* orthorhombic Al3Ga4P4As3 (Imm2): PET-OMat-S (machine-learned potential) bulk modulus 71 GPa